First-principles data

formula  symmetry  theory  Voigt–Reuss–Hill shear modulus [GPa]  Young's modulus E in the Hill approximation [GPa]
Nb3Cr3Ga2  Pmm2  PET-OMat-S (machine-learned potential)  72.19  188.2